HSE06-D3(BJ)//r2SCAN+rVV10 run on amorphous SiO2 film surface with an areal OH density of 4.1/nm², reaction O-H* + MoO2Cl2 → O-MoO2Cl* + HCl at a full inhibitor layer of octylphosphonic acid (bound by OctPO3H2 + OH* → PC8H18O3* + H2O; 4.1 per nm²), less one molecule per cell,, A = 1.45 nm² per cell (remark: not checked against measurements; one patch of a glass that a learned potential made; the reference layer relaxed to a lower form; the slab has a lower form; the top may be a constrained point on the way into the layer) finished: transition-state energy relative to the separated reactants = -0.26 eV
transition-state theory on optB88-vdW//r2SCAN+rVV10 run on bare W(110), reaction [C4H9S]* + Mo(NMe2)4 → NMe2* + [C4H9S]Mo(NMe2)3 (Mo(NMe2)4 = tetrakis(dimethylamido)molybdenum) at a full inhibitor layer of butanethiol (bound by BuSH → C4H9S* + ½ H2; 6.1 per nm²), 1.48 nm² cell, gas at 10 Pa (remark: not checked against measurements; a structure isn't fully relaxed; an inhibitor lifts off the surface, over an unknown barrier; from a constrained structure, not a true saddle; its electronic state is in doubt; with estimated vibrations) finished: log10 of the first-order rate constant for reaction of the adsorbed species, in s⁻¹, at 250 °C = -68.0